First-principles data

[r2SCAN] 4H-SiC (space group P63mc), interstitial C, 4H polytype, charge +2, Cs symmetry, atom: the defect's C, with 1 C and 2 Si as neighbours: on-site force constant (stiffest axis, with all other atoms held) = 70.6 eV/Å², on-site force constant (middle axis, with all other atoms held) = 18.7 eV/Å², on-site force constant (softest axis, with all other atoms held) = 7.94 eV/Å²
[r2SCAN] h-boron nitride (space group P6_3/mmc), C-H pair (C_{N}–H_{i}), at the measured lattice, charge 0, C3v symmetry, atom: the defect's H, with 1 C as neighbours: on-site force constant (stiffest axis, with all other atoms held) = 30.6 eV/Å², on-site force constant (middle axis, with all other atoms held) = 2.04 eV/Å², on-site force constant (softest axis, with all other atoms held) = 2.02 eV/Å², harmonic zero-point energy with H less that with D = 76 meV
[r2SCAN] beta-silicon nitride (space group P6_3/m), C-O pair (C_{N}–O_{i}), charge 0, Cs symmetry, atom: the defect's O, with 1 C, 4 Si and 6 N as neighbours: on-site force constant (stiffest axis, with all other atoms held) = 33.8 eV/Å², on-site force constant (middle axis, with all other atoms held) = 5.70 eV/Å², on-site force constant (softest axis, with all other atoms held) = 3.04 eV/Å²
[r2SCAN] ordered Hf0.5Zr0.5O2 (space group Pc), C-C pair (C_{O}–C_{O}), polar orthorhombic phase, Hf and Zr in alternate (001) planes, charge +2, at a 3-fold site of O, C1 symmetry, atom: one of the defect's two C, with 1 C, 2 Hf and 1 Zr as neighbours: on-site force constant (stiffest axis, with all other atoms held) = 81.1 eV/Å², on-site force constant (middle axis, with all other atoms held) = 15.0 eV/Å², on-site force constant (softest axis, with all other atoms held) = 5.37 eV/Å²
[r2SCAN] monoclinic hafnium oxide, N-Ta pair (N_{O}–Ta_{Hf}), charge 0, at a 4-fold site of O, C1 symmetry, atom: the defect's N, with 1 Ta, 3 Hf and 4 O as neighbours: on-site force constant (stiffest axis, with all other atoms held) = 26.4 eV/Å², on-site force constant (middle axis, with all other atoms held) = 16.0 eV/Å², on-site force constant (softest axis, with all other atoms held) = 13.3 eV/Å²
[r2SCAN] diamond-cubic Ge (space group Fd-3m), interstitial O, at the measured lattice, charge 0, C1 but nearly C2 symmetry, atom: the defect's O, with 2 Ge as neighbours: on-site force constant (stiffest axis, with all other atoms held) = 39.0 eV/Å², on-site force constant (middle axis, with all other atoms held) = 6.82 eV/Å², on-site force constant (softest axis, with all other atoms held) = 0.62 eV/Å²
[r2SCAN] C (space group Fd-3m), interstitial H, charge +1, C1 but nearly C2 symmetry, atom: the defect's H, with 2 C as neighbours: on-site force constant (stiffest axis, with all other atoms held) = 34.2 eV/Å², on-site force constant (middle axis, with all other atoms held) = 9.81 eV/Å², on-site force constant (softest axis, with all other atoms held) = 0.62 eV/Å², harmonic zero-point energy with H less that with D = 86 meV
[r2SCAN] monoclinic zirconia, C-Si pair (C_{O}–Si_{Zr}), charge +2, at a 3-fold site of O, C1 symmetry, atom: the defect's C, with 2 O, 1 Si and 1 Zr as neighbours: on-site force constant (stiffest axis, with all other atoms held) = 36.0 eV/Å², on-site force constant (middle axis, with all other atoms held) = 22.5 eV/Å², on-site force constant (softest axis, with all other atoms held) = 16.1 eV/Å²
[r2SCAN] wurtzite GaN (space group P63mc), F on N's site next to a vacancy of Ga, charge -1, Cs symmetry, atom: the defect's F, with 3 Ga as neighbours: on-site force constant (stiffest axis, with all other atoms held) = 6.58 eV/Å², on-site force constant (middle axis, with all other atoms held) = 5.99 eV/Å², on-site force constant (softest axis, with all other atoms held) = 3.84 eV/Å²
[r2SCAN] β-Ga2O3 (space group C2/m), vacancy of Ga next to interstitial H, charge -2, at a 4-fold site of Ga, 4-fold site of Ga and a 4-fold site of Ga, C1 symmetry, atom: the defect's H, with 1 O as neighbours: on-site force constant (stiffest axis, with all other atoms held) = 45.8 eV/Å², on-site force constant (middle axis, with all other atoms held) = 2.64 eV/Å², on-site force constant (softest axis, with all other atoms held) = 1.57 eV/Å², harmonic zero-point energy with H less that with D = 88 meV
[r2SCAN] Si (silicon), B-S pair (B_{Si}–S_{Si}), charge 0, C3v symmetry, atom: the defect's B, with 3 Si as neighbours: on-site force constant (stiffest axis, with all other atoms held) = 16.8 eV/Å², on-site force constant (middle axis, with all other atoms held) = 16.3 eV/Å², on-site force constant (softest axis, with all other atoms held) = 3.98 eV/Å²
[r2SCAN] hafnon (hafnium silicate), N-P pair (N_{O}–P_{Si}), charge -2, Cs symmetry, atom: the defect's P, with 1 N, 2 O and 1 Si as neighbours: on-site force constant (stiffest axis, with all other atoms held) = 64.6 eV/Å², on-site force constant (middle axis, with all other atoms held) = 35.0 eV/Å², on-site force constant (softest axis, with all other atoms held) = 31.0 eV/Å²